Simulation summary

crystal, theory, valence band lineup (film measured from the substrate) [eV], conduction band lineup (film measured from the substrate) [eV], experimental value
hexagonal GaN(11-20) deposited on Si3Ge(112) [diamond structure (110)], r²SCAN+rVV10 with HSE06 band edges, -1.88, 0.496, -
C2/m Ga2O3(100) on F-43m GaN(110), r²SCAN+rVV10 with HSE06 band edges, -1.48, -0.316, "the interface of GaN with Ga2O3: valence band offset 1.4 eV (GaN's edge is the higher, polycrystalline Ga2O3, by oxidation, XPS Kraut method), conduction band offset 0.3 eV (Ga2O3's edge is the higher, electron-beam evaporated Ga2O3, XPS)"
"MgCl2(0001) deposited on As2Te3(001), lattice match 2", r²SCAN+rVV10 with HSE06 band edges, -4.12, 2.22, -
"SrS(100) deposited on cubic SrZrO3(100), lattice match 3", r²SCAN+rVV10 with HSE06 band edges, 0.951, -0.481, -
PbF4(001) deposited on SnF3(100), r²SCAN+rVV10 with HSE06 band edges, -2.84, -3.05, -
Te(10-10) deposited on tetragonal HfO2(001), r²SCAN+rVV10 with HSE06 band edges, 3.96, -1.93, -
P4/nmm LaOBr(001) on P63/mmc MoTe2(0001), r²SCAN+rVV10 with HSE06 band edges, -2.72, 1.10, -
ZrSiO4(100) deposited on HfGeO4(112), r²SCAN+rVV10 with HSE06 band edges, -0.370, -0.123, -
"RbCaF3(100) deposited on B2O3(10-11), lattice match 2", r²SCAN+rVV10 with HSE06 band edges, -0.826, -0.623, -
GaSb(110) deposited on K3Bi(10-10), r²SCAN+rVV10 with HSE06 band edges, -0.123, 0.321, -
"tetragonal ZrO2(100) deposited on TeO3(11-20), lattice match 2", r²SCAN+rVV10 with HSE06 band edges, 1.34, 3.89, -
P-3m1 MgBr2(0001) on R-3m MgAl2Se4(0001), r²SCAN+rVV10 with HSE06 band edges, -2.59, 0.913, -